Calculated properties

At the PBEsol level, Sr$_3$Ru$_4$Sn$_4$ (I$\bar{4}$3m) shows a density of states within about 0.4 eV of the Fermi level of 0.699 states/eV per atom, a shear modulus (Hill average) of 39.22 GPa, a Young's modulus (Hill average) of 103.0 GPa, an elastic constant C11 of 135.8 GPa, an elastic constant C12 of 70.51 GPa and an elastic constant C44 of 44.34 GPa.
At the HSE06 level, Ta$_2$Nb$_3$Fe (Cm) shows a density of states within about 0.4 eV of the Fermi level of 0.824 states/eV per atom, a spin polarisation near the Fermi level of -8.73 %, a largest spin moment on one atom of 2.932 μB and an energy of mixing from Ta5Fe and Nb5Fe in the C2/m structure of 13.59 meV/atom.
According to HSE06, Hf2Zr2MoWIr2 (P-4m2, No. 115) has a density of states within about 0.4 eV of the Fermi level of 0.669 states/eV per atom and an energy of mixing from HfZrMoIr and HfZrWIr in the F-43m structure of -0.794 meV/atom.
At the r2SCAN level, Fe substituting for Cr in Ti2CrAg (P4/mmm) (12.5% Fe) shows a density of states within about 0.4 eV of the Fermi level of 0.881 states/eV per atom.